DFT results

| Formula | Symmetry | Theory | Result |
|---|---|---|---|
| zircon-type ScPO4 | I41/amd | r²SCAN | ω_max(Γ) without LO-TO splitting 1086 1/cm; intensity of the strongest IR band in the 770–1250 cm⁻¹ region relative to the total IR intensity at all frequencies 39 %; IIR of the most intense line in the range 770–1250 cm⁻¹ 2280 km/mol per formula unit; summed intensity of all IR-active modes within 770–1250 cm⁻¹ per unit volume 54.96 km/mol per Å³; wavenumber of the most intense infrared band in the 770–1250 cm⁻¹ region 992 1/cm |
| MgBe13 | Fm-3c | r²SCAN | ω_max(Γ) without LO-TO splitting 745 1/cm; min. optical phonon freq. 164 1/cm; RMS phonon frequency 517 1/cm |
| Y4Ti3SnO14 | R-3m, No. 166 | r²SCAN | ω_max(Γ) without LO-TO splitting 784 1/cm |
| BaPdAs2 | Cmcm | r²SCAN | ω_max(Γ) without LO-TO splitting 192 1/cm; min. optical phonon freq. 37 1/cm; ν(Ba) for oscillation in unison with its own images 91.3 1/cm |
| LaSnSbO6 | P312, No. 149 | r²SCAN | ω_max(Γ) without LO-TO splitting 671 1/cm; position of the strongest Raman peak between 120 and 400 cm⁻¹ 216 1/cm; absolute Raman efficiency of the dominant line in the 120–400 cm⁻¹ window 42.2 10⁻⁹ per cm and steradian; integrated intensity of the strongest Raman peak between 120 and 400 cm⁻¹ relative to the whole spectrum 13 %; combined scattering efficiency of all Raman peaks from 120 to 400 cm⁻¹ (longitudinal optical phonons omitted) 53.1 10⁻⁹ per cm and steradian |
| Ni3P | I-4 | r²SCAN | ω_max(Γ) without LO-TO splitting 423 1/cm; min. optical phonon freq. 99 1/cm; RMS phonon frequency 246.5 1/cm |
| palmierite-type Ba3V2O8 | - | r²SCAN | ω_max(Γ) without LO-TO splitting 871 1/cm; position of the strongest Raman peak between 700 and 1400 cm⁻¹ 861 1/cm; absolute Raman efficiency of the dominant line in the 700–1400 cm⁻¹ window 221.5 10⁻⁹ per cm and steradian; integrated intensity of the strongest Raman peak between 700 and 1400 cm⁻¹ relative to the whole spectrum 33 %; combined scattering efficiency of all Raman peaks from 700 to 1400 cm⁻¹ (longitudinal optical phonons omitted) 267.3 10⁻⁹ per cm and steradian |
| La2MgMnO6 | R-3 | r²SCAN+U | ω_max(Γ) without LO-TO splitting 720 1/cm; relative contribution of the strongest band to the total infrared intensity 23 %; integrated intensity of the strongest infrared band 2139 km/mol per formula unit; ΣI_IR/V (all modes) 79.53 km/mol per Å³; wavenumber of the most intense infrared absorption band 377 1/cm |